Calculated properties

## Al–F bond cleavage in Al(CH3CH(CH2)CH3)3F* to give Al(CH3CH(CH2)CH3)3* and F* on the Al-terminated (100) surface of RuAl
r²SCAN+rVV10//rev-vdW-DF2 results
remark: this method puts whole depositions too far uphill
Δ_rE for separately adsorbed species: 0.44 eV

## Ni(tmeda)Cl2* + Al(C2H5)2* → Ni(tmeda)Cl* + Al(C2H5)2Cl* on the Al-terminated NiAl(100) surface, tmeda: tetramethylethylenediamine
r²SCAN+rVV10//rev-vdW-DF2 results
remark: this method puts whole depositions too far uphill
Δ_rE for separately adsorbed species: 0.00 eV